Compound, Symmetry, Functional, Remark, Result, observed
Li5CuAl2, R-3m, DFT (r2SCAN), -, ρ_calc 2.07 g/cm³; E_coh 2.52 eV atom⁻¹; DOS(EF) 0.258 per eV per atom, -
Mn3Al5, I4/mmm, DFT (r2SCAN), -, site magnetic moment (max.) 3.16 μB; μ_0M_s 0.00 T; magnitude of the spin polarization at the Fermi level 0.00 %; energy by which FM order is favored over the best competing order -42 meV per magnetic atom, -
Zn3MoN4, #31, an optimally tuned hybrid (PBE-based), -, tuned short-range Hartree–Fock exchange fraction 15.1 %; mean-square spread of the Wannier orbital chosen for optimal tuning 1.79 Å², -
ScGeTe4(0 4 1) surface, #36, r²SCAN+D4, -, γ_surf 0.20 J/m², -
Mg5Tl2, #72, DFT (r2SCAN), -, magnetic moment 0.00 μB per atom, -
ordered Sr0.5Ca0.5O2, #123, r²SCAN+rVV10, -, ρ_calc 4.15 g/cm³; energy relative to competing phases 72 meV/atom; E_coh 4.70 eV atom⁻¹, -
1T-TiTe2, -, vdW-DF3-opt2, -, ρ_calc 6.38 g/cm³; energy relative to competing phases -27 meV/atom; DOS(EF) 0.52 per eV per atom, density 6.28 g/cm³
Sc3Sb2Se, #71, r²SCAN with the coupling to phonons, -, γ (r2SCAN) 6.20 mJ/(mol K²), -
PrMgSn, I4/mmm, DFT (r2SCAN), 4f moments left out, magnetic moment 0.00 μB per atom, -
RhSbS, #198, BSE on r²SCAN, -, X-ray linear dichroism (XLD) at the sulfur K edge 0.00 Mb; BSE core-exciton binding energy of the first S K-edge peak -0.4 eV, -
scheelite-type KTcO4(0 0 1) surface, -, DFT (r2SCAN), -, valence band maximum below the vacuum level 7.92 eV, -
NaNiIO6, #149, r²SCAN+U, -, shear modulus of elasticity 41 GPa; tensile modulus 102 GPa, -